DFT results

Compound  System  Method  WBI of the Sc–O bond to the leaving group  q_IAO(central Sc) [e]  IAO charge q(O) of the leaving atom [e]
second intermediate in the aqueous cleavage of the Sc-O bond of Sc(OH)₂(H₂O)-OSc(OH)₂(H₂O) (a cluster model of Sc₂O₃) by H₂O₂ (keeping its O-O bond)  3 further explicit waters, etchant at 1 mol/L, a path on which the metal first binds the new group; at this point: with the bond whole and a new group other than water on the metal  ωB97M-V/SMD//B3LYP-D4  0.47  1.34  -0.82